A surface Ni atom (bonded to 5 Si, and to Al of the adsorbate; 0.1 Å below the adsorbate-free surface's top heavy atom) beside reacted AlMe3 (split into C2H6Al (on Ni and Si) and CH3 (on Si)) on pristine NiSi(010) in the Pnma setting with b as the smallest lattice parameter (coverage 0.89 per nm²) was studied in r2SCAN+rVV10 (remark: the thin slab distorts; the surface is metastable, as it has a lower form; other products may be lower), where its shortest Ni–Si bond equals 2.26 angstrom, its longest Ni–Si bond length equals 2.52 angstrom and its substrate–adsorbate bond distance d(Ni–Al) equals 2.55 angstrom.